Calculated properties

Formula, Case, Method, Remark, Charge-transition level (+4/+3) above the valence band edge of bixbyite In2O3 [eV], Charge-transition level (+3/+2) above the valence band edge of bixbyite In2O3 [eV], Charge-transition level (+2/+1) above the valence band edge of bixbyite In2O3 [eV]
amorphous Al2O3/bixbyite In2O3(001) heterostructure containing a near-interface W_In center with extra H, "3.7 Å from interface 1, on the bixbyite In2O3 side", TASK, one site in one model; the passivant doesn't stay bonded at the defect; the same calculation in HSE06 missed its lab check, 1.58, 2.21, 2.55